Calculated properties

clean GaAs(110) surface, reaction PH3(g) → PH2* + H* (dissociative adsorption; PH2 goes to the Ga atom and H to the N atom) at two bonded surface atoms (bare Ga and bare N), A = 1.35 nm² per surface cell by r²SCAN+rVV10 (remark: not checked against measurements) => adsorption energy before reaction (negative if bound) -0.84 eV, reaction energy relative to the separated reactants -1.63 eV, reaction energy relative to the separated reactants, product at the best site found -2.00 eV
4H-silicon carbide, calcium on the silicon site, 4H polytype, charge 0, spin 1, on the quasi-cubic site of Si, about Cs symmetry, nucleus: Si with 4 C at 1.87 to 1.89 Å, 4.49 Å from the atom with the most spin, mean of 2 alike by HSE (remark: the isotropic part lacks core polarization) => Si-29 contact hyperfine constant -4.55 MHz, ²⁹Si anisotropic hyperfine parameter b (with A∥ = a + 2b) -1.05 MHz
amorphous phase of In-Ga-Zn-O with 1:2:1 cation stoichiometry, Zn atom (bonded to 4 O; 2.76 Å from the defect) at an O vacancy holding one H (charge +1; as H on metal; the missing O was bonded to 1 In and 2 Ga; nearest metals Ga at 1.9 Å, In at 2.1 Å, Ga at 2.4 Å, Zn at 2.8 Å and In at 3.6 Å) by r²SCAN (remark: such values missed their lab check; a learned potential made the glass) => ⁶⁷Zn NQCC (C_Q) 14.4 MHz, asymmetry ηQ of the quadrupole coupling tensor 0.26
sinoite (disilicon dinitride oxide), scandium on the silicon site, charge 0, spin 1/2, about C1 symmetry, nucleus: N with 2 Si at 1.75 Å and 1 Sc at 2.19 Å, with the most spin by HSE => ¹⁴N isotropic hyperfine coupling constant 24.3 MHz, axial part b of the ¹⁴N hyperfine interaction (A∥ = a_iso + 2b) 37.5 MHz, ¹⁴N NQCC 5.06 MHz, asymmetry of the EFG tensor 0.48, spin-up minus spin-down electron count in the atom's Voronoi cell 0.811 electrons, net s-electron spin within the atom's projector augmented-wave sphere 0.019 electrons
Ruddlesden-Popper phase Ba5Hf4O13, I4/mmm symmetry, relaxed to zero stress, a ≤ b along the ideal RP parent axes by PBEsol on r²SCAN+rVV10 geometries (remark: not checked against measurements) => ⟨Z*aa⟩ of Ba 2.69 e, mean barium dynamical effective charge along the b axis 2.69 e, site-averaged BEC of Ba along c 2.85 e, ⟨Z*aa⟩ of Hf 5.81 e, mean hafnium dynamical effective charge along the b axis 5.81 e, site-averaged BEC of Hf along c 5.60 e
β-ZrF4(-111) surface, reaction Zr* + 4 F* + 2 HI(g) → Zr vacancy + ZrF2I2(g) + 2 HF(g) at a top Zr atom (originally bonded to 6 F), surface area of 1.80 nm² per cell by rev-vdW-DF2//r²SCAN+rVV10 (remark: r2SCAN+rVV10 missed its lab check on which materials etch) => overall reaction energy per atom removed 2.74 eV
OH-terminated α-cristobalite SiO2(101) with 4.9 single Si-OH groups per nm², band of the O-H stretch of hydrogen-bonded OH bonded to Si (one mode per cell) at the reacting site after the step O-H* + Ir(EtCp)(cod) → O-Ir(cod)* + EtCpH (cod = 1,5-cyclooctadiene), in-plane cell area of 1.6 nm² by GGA-PBEsol (remark: another conformer than in r2SCAN+rVV10; the product may have lower forms) => mean bond distance of the stretching bonds 0.997 Å
HfZrO4 (HZO) (space group Pc, #7), yttrium on the zirconium site complexed with the hydrogen interstitial, total spin moment of 1 μB in the -1 charge state and 0 μB in the -2 charge state, with a metastable structure in the -2 charge state by DD-r²SCAN (remark: one charge is never the lowest (negative U)) => E(−/2−) - E_VBM 3.26 eV, E_CBM - E(−/2−) 3.07 eV
[Ge(H2PO4)2(OH)2(H2O)] = [Ge(H2PO4)2(OH)3]⁻ + H⁺ in aqueous solution, ligand, in any protonation state: phosphate by ωB97M-V/SMD//B3LYP-D4 with no outer waters and a literature proton hydration energy (remark: this method missed its lab check; the method's mean absolute error on like measurements is 4.1 log units) => acidity constant pK_a at 25 °C -4.9, standard Gibbs free energy of reaction at 25 °C -27.9 kJ mol⁻¹
polar Pca2₁ phase of HfO2 with 3.12 cat.% Mg and 3.12 cat.% W, fully relaxed, one Hf30MgWO64 SQS, uniform shift-across (SA) switching path through Pbcm, O passing through the cation planes by r²SCAN+rVV10 => mean anion–cation relative displacement 0.698 Å, Z* of an anion averaged over its travel -2.04 e
a-GaZnO (Ga:Zn = 1:5), Zn atom (neighbours O at 1.96, 2.00 and 2.09 Å; nearest metal Zn at 2.75 Å; 2.11 Å from the defect) with the most spin in its sphere at an O vacancy holding one H (charge 0; as H on metal; the missing O was bonded to 4 Zn; nearest metals Zn at 2.0 Å, Zn at 2.0 Å, Zn at 2.1 Å, Zn at 2.3 Å and Zn at 3.5 Å) by LAK on r²SCAN geometries (remark: not checked against measurements; a learned potential made the glass; it may ionize in a larger cell; the isotropic part lacks core polarization; this form is never the stable one in HSE06) => isotropic part of the ⁶⁷Zn hyperfine interaction 335 MHz, ⁶⁷Zn hyperfine coupling Axx (smallest-magnitude principal value) 322 MHz, ⁶⁷Zn HFC tensor principal value of intermediate magnitude 326 MHz, ⁶⁷Zn hyperfine tensor eigenvalue of greatest magnitude 356 MHz
amorphous InGaZnO4, O atom (of those within 4 Å) whose 1s level changes most at an O vacancy holding one H (charge -1; with two electrons trapped on metals) by r²SCAN ΔSCF (remark: not checked against measurements; a learned potential made the glass; without the cell's charged background, about 0.2 eV higher per unit of positive charge; most sites may ionize in a larger cell; some sites aren't minima in HSE06; some sites include a lasting rearrangement of the glass; most sites are probably less stable than at charge +1) => mean shift in O 1s core-electron binding energy (ΔCEBE) across 66 sites, measured from the oxygen average in the defect-free film -0.38 eV, O 1s BE shift vs. the defect-free film's O mean (lowest of 66 sites) -1.25 eV, highest O 1s core-level shift among 66 sites, relative to the mean O 1s binding energy of the defect-free film 0.90 eV, O 1s core-level shift (CLS) from the mean O 1s binding energy of the defect-free film, averaged over the 6 sites with 2 Ga and 1 Zn nearest neighbours -0.21 eV, O 1s core-level shift (CLS) from the mean O 1s binding energy of the defect-free film, averaged over the 5 sites with 1 Ga and 2 Zn nearest neighbours -0.60 eV, O 1s core-level shift (CLS) from the mean O 1s binding energy of the defect-free film, averaged over the 9 sites with 2 In and 1 Ga nearest neighbours -0.28 eV